We ran DFT-LDA on a two-dimensional structure of VSnSe4 and found that its net moment is 0.0 μB/atom.